Computed values

| crystal | system | expt. | method | electronic DOS in a window of about ±0.4 eV centered on the Fermi energy [states/eV per atom] | largest local magnetic moment (spin contribution) [μ_B] | largest single-atom μ_orb (magnitude) [μ_B] |
|---|---|---|---|---|---|---|
| CdI2-type iron(II) bromide | spins parallel | FeBr2 (P-3m1): ordered moment 4.2 μB (for Fe, 4.2 K) | rVV10+SOC | 0.858 | 3.462 | 0.117 |